First-principles data

GaCrB2O6 (R-3, No. 148), neutral oxygen vacancy (V_O), at the O-rich extreme; DFT-r2SCAN; defect formation enthalpy ΔHf: 6.41 eV